Mo$_4$C in #4; DFT-r2SCAN; volume 13.8 A^3/atom